First-principles data

G0W0@ωB97X-D3(BJ)//ωB97X-D3(BJ) run on gaseous TiF4(py), name: tetrafluoro(pyridine)titanium (remark: not checked against measurements) finished: ionisation energy of occupied level 19, counted from the highest, degenerate levels grouped = 26.2 eV, ionisation energy of occupied level 20, counted from the highest, degenerate levels grouped = 30.2 eV, ionisation energy of occupied level 21, counted from the highest, degenerate levels grouped = 35.4 eV
G0W0@ωB97X-D3(BJ)//ωB97X-D3(BJ) run on gaseous MnO2Cl, name: chlorodioxomanganese (remark: not checked against measurements; a ground state's spin is unsure) finished: ionisation energy of occupied level 19, counted from the highest, degenerate levels grouped = 16.4 eV, ionisation energy of occupied level 20, counted from the highest, degenerate levels grouped = 25.3 eV, ionisation energy of occupied level 21, counted from the highest, degenerate levels grouped = 29.5 eV, ionisation energy of occupied level 22, counted from the highest, degenerate levels grouped = 30.2 eV
G0W0@ωB97X-D3(BJ)//ωB97X-D3(BJ) run on gaseous ReBr4, name: rhenium tetrabromide (remark: not checked against measurements) finished: ionisation energy of occupied level 19, counted from the highest, degenerate levels grouped = 24.7 eV
G0W0@ωB97X-D3(BJ)//ωB97X-D3(BJ) run on gaseous AsH(NEt2)2, name: bis(diethylamino)arsine (remark: not checked against measurements) finished: ionisation energy of occupied level 19, counted from the highest, degenerate levels grouped = 20.1 eV, ionisation energy of occupied level 20, counted from the highest, degenerate levels grouped = 20.8 eV, ionisation energy of occupied level 21, counted from the highest, degenerate levels grouped = 22.9 eV, ionisation energy of occupied level 22, counted from the highest, degenerate levels grouped = 23.3 eV, ionisation energy of occupied level 23, counted from the highest, degenerate levels grouped = 24.2 eV, ionisation energy of occupied level 24, counted from the highest, degenerate levels grouped = 27.5 eV
G0W0@ωB97X-D3(BJ)//ωB97X-D3(BJ) run on gaseous SiEt(NMe2)3, name: tris(dimethylamino)(ethyl)silane finished: ionisation energy of occupied level 19, counted from the highest, degenerate levels grouped = 20.0 eV
G0W0@ωB97X-D3(BJ)//ωB97X-D3(BJ) run on gaseous Si(OMe)3(OPh), name: trimethoxy(phenoxy)silane finished: ionisation energy of occupied level 19, counted from the highest, degenerate levels grouped = 17.5 eV, ionisation energy of occupied level 20, counted from the highest, degenerate levels grouped = 18.2 eV, ionisation energy of occupied level 21, counted from the highest, degenerate levels grouped = 19.9 eV
G0W0@ωB97X-D3(BJ)//ωB97X-D3(BJ) run on gaseous MoCp2F2, name: bis(cyclopentadienyl)difluoromolybdenum (remark: not checked against measurements) finished: ionisation energy of occupied level 19, counted from the highest, degenerate levels grouped = 23.2 eV, ionisation energy of occupied level 20, counted from the highest, degenerate levels grouped = 27.5 eV, ionisation energy of occupied level 21, counted from the highest, degenerate levels grouped = 32.3 eV
G0W0@ωB97X-D3(BJ)//ωB97X-D3(BJ) run on gaseous IrCp(CO)(py), name: carbonyl(cyclopentadienyl)(pyridine)iridium (remark: not checked against measurements) finished: ionisation energy of occupied level 19, counted from the highest, degenerate levels grouped = 17.3 eV, ionisation energy of occupied level 20, counted from the highest, degenerate levels grouped = 17.6 eV, ionisation energy of occupied level 21, counted from the highest, degenerate levels grouped = 17.7 eV, ionisation energy of occupied level 22, counted from the highest, degenerate levels grouped = 18.4 eV, ionisation energy of occupied level 23, counted from the highest, degenerate levels grouped = 21.1 eV, ionisation energy of occupied level 24, counted from the highest, degenerate levels grouped = 22.3 eV
G0W0@ωB97X-D3(BJ)//ωB97X-D3(BJ) run on gaseous Zr(NHMe)(OMe)3, name: trimethoxo(methylamido)zirconium (remark: not checked against measurements) finished: ionisation energy of occupied level 19, counted from the highest, degenerate levels grouped = 36.8 eV
G0W0@ωB97X-D3(BJ)//ωB97X-D3(BJ) run on gaseous SnCl2(NEt2), name: dichloro(diethylamido)tin (remark: not checked against measurements) finished: ionisation energy of occupied level 19, counted from the highest, degenerate levels grouped = 16.9 eV, ionisation energy of occupied level 20, counted from the highest, degenerate levels grouped = 17.4 eV, ionisation energy of occupied level 21, counted from the highest, degenerate levels grouped = 19.9 eV, ionisation energy of occupied level 22, counted from the highest, degenerate levels grouped = 20.3 eV, ionisation energy of occupied level 23, counted from the highest, degenerate levels grouped = 21.5 eV, ionisation energy of occupied level 24, counted from the highest, degenerate levels grouped = 23.5 eV
G0W0@ωB97X-D3(BJ)//ωB97X-D3(BJ) run on gaseous TiCl2(NEt2), name: dichloro(diethylamido)titanium (remark: not checked against measurements) finished: ionisation energy of occupied level 19, counted from the highest, degenerate levels grouped = 24.0 eV, ionisation energy of occupied level 20, counted from the highest, degenerate levels grouped = 24.8 eV, ionisation energy of occupied level 21, counted from the highest, degenerate levels grouped = 27.9 eV
G0W0@ωB97X-D3(BJ)//ωB97X-D3(BJ) run on gaseous Ru(EtCp)Et(CO)2, name: dicarbonyl(ethyl)(ethylcyclopentadienyl)ruthenium (remark: not checked against measurements) finished: ionisation energy of occupied level 19, counted from the highest, degenerate levels grouped = 18.1 eV, ionisation energy of occupied level 20, counted from the highest, degenerate levels grouped = 18.3 eV, ionisation energy of occupied level 21, counted from the highest, degenerate levels grouped = 18.4 eV, ionisation energy of occupied level 22, counted from the highest, degenerate levels grouped = 18.5 eV, ionisation energy of occupied level 23, counted from the highest, degenerate levels grouped = 19.4 eV, ionisation energy of occupied level 24, counted from the highest, degenerate levels grouped = 20.7 eV
G0W0@ωB97X-D3(BJ)//ωB97X-D3(BJ) run on gaseous TaF4(OtBu), name: (tert-butoxo)tetrafluorotantalum (remark: not checked against measurements) finished: ionisation energy of occupied level 19, counted from the highest, degenerate levels grouped = 23.3 eV, ionisation energy of occupied level 20, counted from the highest, degenerate levels grouped = 25.9 eV, ionisation energy of occupied level 21, counted from the highest, degenerate levels grouped = 31.7 eV, ionisation energy of occupied level 22, counted from the highest, degenerate levels grouped = 35.7 eV, ionisation energy of occupied level 23, counted from the highest, degenerate levels grouped = 36.4 eV
G0W0@ωB97X-D3(BJ)//ωB97X-D3(BJ) run on gaseous CoCp(C2Me2), name: (2-butyne)(cyclopentadienyl)cobalt (remark: not checked against measurements; a ground state's spin is unsure) finished: ionisation energy of occupied level 19, counted from the highest, degenerate levels grouped = 13.2 eV, ionisation energy of occupied level 20, counted from the highest, degenerate levels grouped = 13.3 eV, ionisation energy of occupied level 21, counted from the highest, degenerate levels grouped = 13.4 eV, ionisation energy of occupied level 22, counted from the highest, degenerate levels grouped = 13.4 eV, ionisation energy of occupied level 23, counted from the highest, degenerate levels grouped = 14.5 eV, ionisation energy of occupied level 24, counted from the highest, degenerate levels grouped = 14.8 eV
G0W0@ωB97X-D3(BJ)//ωB97X-D3(BJ) run on gaseous Ru(CO)4(PH3), name: tetracarbonyl(phosphine)ruthenium (remark: not checked against measurements) finished: ionisation energy of occupied level 19, counted from the highest, degenerate levels grouped = 34.9 eV
G0W0@ωB97X-D3(BJ)//ωB97X-D3(BJ) run on gaseous ZrCl3(OtBu), name: (tert-butoxo)trichlorozirconium (remark: not checked against measurements) finished: ionisation energy of occupied level 19, counted from the highest, degenerate levels grouped = 30.7 eV, ionisation energy of occupied level 20, counted from the highest, degenerate levels grouped = 38.5 eV
G0W0@ωB97X-D3(BJ)//ωB97X-D3(BJ) run on gaseous FeCp(SiH3)(CO)2, name: dicarbonyl(cyclopentadienyl)(silyl)iron (remark: not checked against measurements) finished: ionisation energy of occupied level 19, counted from the highest, degenerate levels grouped = 18.7 eV, ionisation energy of occupied level 20, counted from the highest, degenerate levels grouped = 19.0 eV, ionisation energy of occupied level 21, counted from the highest, degenerate levels grouped = 23.3 eV, ionisation energy of occupied level 22, counted from the highest, degenerate levels grouped = 27.8 eV, ionisation energy of occupied level 23, counted from the highest, degenerate levels grouped = 34.3 eV